Calculated properties

Within r²SCAN+rVV10, Ge on Al's site in AlSb (F-43m) is found to have an unpaired-spin count for q = +1 of 0.0, an unpaired-spin count for q = 0 of 1 and an unpaired-spin count for q = -1 of 0.0.

Within PBE0-D3(BJ), gaseous HfCl3(OSiMe3) is found to have a total dipole moment of 3.28 D, a HOMO eigenvalue of -8.67 eV, a theoretical HOMO-LUMO energy gap of 7.39 eV, a zero-point energy (ZPE) of 311.5 kJ mol⁻¹, a standard molar entropy S°_m(298 K) of 535 J/(mol K) and a harmonic frequency of the mode with the highest IR intensity of 998 cm-1.

Within transition-state theory on optB88-vdW//r²SCAN+rVV10, the reaction HfCl4 → HfCl3* + Cl* on hydroxylated ZrO2(-111) in the monoclinic phase, with 4.5 bridging OH/nm² (supercell area 1.33 nm², p_gas = 10 Pa) (remark: r2SCAN+rVV10 missed its lab check on sticking probabilities; an unconfirmed saddle; includes a rearrangement of the surface; the product can fall back, so it assumes a further step that takes 1 s; the product is barely a minimum; the saddle may be that of another motion; with estimated vibrations) is found to have a log10(net TOF / s⁻¹) at 150 °C, without competing reactions of -15.4, a log10(net TOF / s⁻¹) at 250 °C, without competing reactions of -12.5, a log10(net TOF / s⁻¹) at 350 °C, without competing reactions of -10.4 and a log10(net TOF / s⁻¹) at 450 °C, without competing reactions of -9.0.

Within r²SCAN-D4/SMD//B3LYP-D4, the aqueous cleavage of the Sc-N bond of Sc(OH)2(H2O)-NHSc(OH)2(H2O) (a cluster model of ScN) by H2O2 (keeping its O-O bond) (pathway with the entering group first bound to the metal, at 1 M etchant with 3 more explicit waters) (remark: this method missed its lab check; the metal has fewer neighbors than in many solids, so may react far more easily than its film; the metal may hold too few waters; ωB97M-V's barriers on metals are below measured ones; forms with a further bridge, which can be much lower, were left out) is found to have an overall free-energy barrier ΔG‡ (25 °C, largest climb from the reactants or any earlier minimum) of 53.7 kJ mol⁻¹ and a log10 of the reaction rate per bond in 1/s from the Eyring equation at 25 °C with 1 M etchant of 3.4.

Within PBE0-D3(BJ)//ωB97X-D3(BJ), gaseous InH2(OSiMe3) (name: dihydrido(trimethylsiloxo)indium) (remark: not checked against measurements) is found to have an ionisation energy (vertical) of 9.28 eV, an IE_ad of 8.48 eV, a vertical EA of 0.29 eV, an AEA of 0.90 eV and a vertical detachment energy of the anion of 1.84 eV.

gaseous CoI2 (name: cobalt diiodide) was studied in ωB97X-D3(BJ), where its Co–I interatomic distance (central atom to ligand) equals 2.404 Å and its ∠I–Co–I equals 180 deg.

A C atom (in C10H14CuO4; bonded to H and 2 C, and to Mo of the surface) of the adsorbed product of the step Cu(acac)2 → Cu(acac)* + acac* on Mo(110) (clean surface) (surface coverage 0.89 nm⁻²) was studied in PBEsol ΔSCF on r²SCAN+rVV10 geometries (remark: its lab check passed, but had no case like this; the product may have lower forms), where its BE(C 1s) relative to the Fermi edge with single-line experimental calibration equals 284.28 eV.

Within DD-RSH-CAM, scandium at the titanium position in anatase titanium dioxide (remark: this method missed its lab check on levels) is found to have a full width at half maximum of the emission band at room temperature for electron capture at charge 0 of 0.81 eV.

Within r²SCAN, an O atom (bonded to 2 In and 1 Zn; 3.47 Å from the defect) at an O vacancy (charge 0; the missing O was bonded to 3 In and 1 Ga; nearest metals In at 1.5 Å, Ga at 1.8 Å, In at 2.6 Å, In at 2.7 Å and Ga at 3.2 Å) in amorphous InGaZnO4 of low density (5.53 g/cm³) (remark: such values missed their lab check; a learned potential made the glass; includes a lasting rearrangement of the glass) is found to have a ¹⁷O NMR quadrupolar coupling parameter C_Q of 5.05 MHz and a quadrupolar asymmetry parameter ηQ of 0.46.

a single tin atom on the TiN(111) surface capped by a full NH monolayer at the lattice sites of the next nitrogen layer (before reaction with the surface) was studied in RPBE (remark: the same calculation in r2SCAN+rVV10 missed its lab check; an idealized termination), where its adatom adsorption energy vs. free atom, sign chosen so that positive means bound equals 1.71 eV.

Within HSE, a rhodium interstitial in wurtzite gallium nitride (N↑ − N↓ equivalent to 1 μB at q = +2 and 2 μB at q = +1) (remark: such barriers missed their lab check, and real ones can be far lower) is found to have a Marcus barrier for electron capture in charge state +2 of 0.23 eV and a hole capture barrier from Marcus theory (initial charge state +1) of 0.12 eV.

Pd on Si's site in alpha-quartz SiO2 (P3221) (net spin 2 μB at charge 0 and 1 μB at charge -1, in a metastable form at charge 0) was studied in HISS + one-dimensional multiphonon theory with HSE06 coupling (remark: a lower state was found; other routes probably dominate; depends on where the coupling is taken; such values missed their lab check badly, and real capture can be far faster), where its σp(T = 300 K) for direct multiphonon capture of a hole at a defect of charge -1 equals 5.7e-20 cm².

the Si vacancy defect on the CsCl-type OsSi(110) surface terminated by both Os and Si atoms (unreconstructed) was studied in r²SCAN (remark: not checked against measurements; this ideal face wouldn't be stable in equilibrium; uses lower magnetic states in which it wasn't relaxed), where its Vineyard attempt frequency across [001] equals 6.1 THz and its magnitude of the imaginary frequency at the saddle point, across [001] equals 3.5 THz.

polar orthorhombic HfO2 containing Si on 12.5% of the cation sites in a planar arrangement, adjacent cation planes normal to the a axis being filled in turn (σ = 0, Hf28Si4O64 supercell) was studied in r²SCAN (remark: not checked against measurements), where its a equals 5.194 Å, its lattice constant b equals 4.983 Å and its cell length c equals 5.036 Å.

Within r²SCAN+rVV10, thiophene adsorbed on Si(100)-(2×1), with one H on each dimer atom (undissociated, 0.85 molecules/nm²) is found to have a smallest interatomic distance between non-bonded adsorbate S and surface H atoms of 2.89 Å.

interstitial Cu in amorphous Y2Si2O7 (charge state +2, averaged over the lowest-energy site in each cell) was studied in r²SCAN (remark: this method missed its lab check; a learned potential made the glass), where its nearest-neighbour distance from Cu equals 1.89 Å.

Within ωB97X-D3(BJ), gaseous MoHF5⁻ (doublet, anion of: pentafluorohydridomolybdenum) is found to have a largest fluorine–molybdenum–hydrogen bond angle of 157 deg.

Within PBEsol on HSE06 geometries, the model's 19 O atoms bonded to four Hf in the amorphous HfO2 in a stack of Si(001) with an overlayer of HfO2 (remark: atoms' shifts narrowly missed their lab check; one small model of the interface) is found to have a mean initial-state O 1s core-level shift (CLS), referenced to the average BE inside the a-HfO2 of 0.15 eV, a minimum initial-state ΔBE(O 1s) vs. mean line in the a-HfO2 interior of -0.35 eV and a highest initial-state contribution to the oxygen 1s binding-energy shift relative to the mean line inside the a-HfO2 of 0.40 eV.

Within B3LYP-D4/C-PCM, the third intermediate in the aqueous cleavage of the Si-N bond of Si(OSiH3)(NH2)2-NHSiH3 (a cluster model of silicon oxynitride) by water (helped by H3PO4) (3 further explicit waters, etchant at 1 mol/L, associative path; at this point: adduct) is found to have a d(Si–N) for the bond to the leaving group of 1.780 Å.

the reaction TiCpCl* → TiCl* + (Cp)* on Al-terminated γ-TiAl(110) was studied in rev-vdW-DF2 (remark: the saddle has no imaginary mode on a rigid slab), where its Ti-C bond length in the transition state (breaking bond) equals 3.93 Å, its Bader charge on the adsorbate in the transition state (net) equals -0.49 e and its change in forward activation energy on including zero-point energy equals -0.04 eV.

The reaction MoCl5 → MoCl4* + Cl* at a full inhibitor layer of tris(dimethylamino)(methyl)silane (bound by SiMe(NMe2)3 → SiC5H15N2* + C2H6N*; 1.3 per nm²) on bare W(110) (1.48 nm² cell) was studied in optB88-vdW//r²SCAN+rVV10 (remark: not checked against measurements; the inhibitors move aside, over an unknown barrier), where its transition-state level, with the zero of energy at the separated reactants equals -2.56 eV, its activation barrier from the adsorbed state equals 0.24 eV, its shift of the transition-state energy by the inhibitor, inhibited less uninhibited surface, each at its best site equals 3.43 eV and its ΔE_rxn (separated reactants → adsorbed products) equals -2.60 eV.

Within r²SCAN, an O atom (bonded to 2 In, 1 Ga and 1 Zn; 2.66 Å from the defect) at interstitial H (charge -1; as a hydroxyl; nearest metals Ga at 2.4 Å, Zn at 2.6 Å, Zn at 2.6 Å, In at 2.8 Å and Ga at 2.9 Å) in a-In–Ga–Zn–O with cation ratio In:Ga:Zn = 2:2:1 (remark: such values missed their lab check; a learned potential made the glass; it may ionize in a larger cell; metals trap two of the electrons, and in HSE06 such forms are almost never as stable as charge +1) is found to have a ¹⁷O NMR quadrupolar coupling parameter C_Q of 1.79 MHz and a quadrupolar asymmetry parameter ηQ of 0.51.

One impact of a neutral 6.8 eV Xe atom on bare Pt(111) (incident at 30° from the normal, on a line that passes 0.83 Å from Pt at the top and 1.94 Å from Pt at the top, slab at 0 K, depths below the host's highest atom, negative above it) was studied in r²SCAN molecular dynamics (remark: one trajectory, not a mean), where its depth coordinate of the projectile at time 1.3 fs equals -4.28 Å, its depth coordinate of the projectile at time 24 fs equals -3.65 Å, its depth coordinate of the projectile at time 44.4 fs equals -3.08 Å, its depth coordinate of the projectile at time 65.1 fs equals -2.52 Å, its depth coordinate of the projectile at time 87.2 fs equals -1.99 Å and its depth coordinate of the projectile at time 103.4 fs equals -1.76 Å.

a 5-layer stack of BN in Ab Ca Ac Ba Ab stacking (sites lettered from the bottom, anions in capitals) was studied in HSE06 on r²SCAN+rVV10 geometries (remark: not checked against measurements), where its electrostatic potential offset of layer 2 relative to layer 1 (averaged over each layer's atoms, layers labelled from the bottom) equals -89.1 mV, its electrostatic potential offset of layer 3 relative to layer 2 (averaged over each layer's atoms, layers labelled from the bottom) equals -3.8 mV, its electrostatic potential offset of layer 4 relative to layer 3 (averaged over each layer's atoms, layers labelled from the bottom) equals -115.1 mV and its electrostatic potential offset of layer 5 relative to layer 4 (averaged over each layer's atoms, layers labelled from the bottom) equals -23.2 mV.

Within RPBE//r²SCAN+rVV10, the reaction O-H* + SiMe3(NMe2) → O-SiMe3* + HNMe2 (first ligand exchange) on hydroxylated m-HfO2(-111) (2.3 terminal OH nm⁻², 2.3 bridging OH nm⁻²) (1.31 nm² slab cell) (remark: not checked against measurements; other bonds change too) is found to have a ΔE_rxn from the separated reactants to the separated products of -0.36 eV, a reaction energy to the adsorbed product state, referenced to the separated reactants, before desorption of 0.13 eV and a desorption energy E_des (gaseous product) of -0.49 eV.

Within optB88-vdW//rev-vdW-DF2, Pt(cod) adsorbed on Si-terminated PtSi(011) (axes b < a < c) (cod: 1,5-cyclooctadiene) (remark: the same calculation in rev-vdW-DF2 missed its lab check) is found to have a formation energy E_f with respect to solid platinum and gaseous CH4 and H2 of 6.21 eV.

polar orthorhombic (Pca21) Hf0.5Zr0.5O2 with La on 6.25% of the cation sites and compensating vacancies on 1.56% of the O sites ((001) film, +1% biaxial strain, one Hf15Zr15La2O63 SQS, lowest-barrier unconstrained switching path found, 32 f.u.) was studied in r²SCAN+rVV10 (remark: not checked against measurements), where its polarisation switching barrier equals 23.9 meV per formula unit.

Within ωB97X-D3(BJ), the reactant complex of the gas-phase reaction HfCpCl3 + Si(OH)(CH3)(OSiH3)2 → Hf(OSi(CH3)(OSiH3)2)CpCl2 + HCl (singlet; second reactant: a molecular model of a silanol beside a methyl; surface modeled: a low-k organosilicate) is found to have a hydrogen–chlorine distance for the bond that the reaction forms of 2.27 Å and a H-Cl MBO (bond formed on reaction) of 0.08.

Ru(C2H5)F4* dissociation into RuF4* and C2H5* on Ru(0001) was studied in r²SCAN+rVV10//rev-vdW-DF2 (remark: the same calculation in rev-vdW-DF2 missed its lab check; the saddle has no imaginary mode on a rigid slab; further bonds break past the saddle), where its energy barrier for the surface reaction from the adsorbed initial state equals 0.37 eV.

Within transition-state theory on r²SCAN+rVV10, the reaction Al (adatom) + Ga (top layer) → Al (top layer) + Ga (adatom) (an adatom's exchange into the top layer) on clean GaSb (110) (1.58 nm² slab cell) (remark: not checked against measurements; its electronic state is in doubt) is found to have a lg(k/s⁻¹) at 400 °C of 7.4, a lg(k/s⁻¹) at 550 °C of 8.4 and a lg(k/s⁻¹) at 700 °C of 9.1.

Within r²SCAN-D4//ωB97X-D3(BJ), vapor-phase CHF2CF2CHF2 splitting into neutral CHF2CF2 and CHF2 fragments (parent molecule: 1,1,2,2,3,3-hexafluoropropane) (remark: not checked against measurements) is found to have a bond cleavage energy at 0 K of 3.58 eV.

O-vacancy defect near the interface of an amorphous ZrO2 film on amorphous Al2O3 (interface 2, depth 0.3 Å into a-Al2O3, CN(Al) = 1, CN(Zr) = 2) was studied in TASK (remark: one site in one model; shallow levels aren't counted; the defect moves or rebonds away from this site; a lower structure may be missing), where its stable charge state at the a-ZrO2 VBM equals 2 e and its q(EF = E_CBM), a-ZrO2 equals 0.00 e.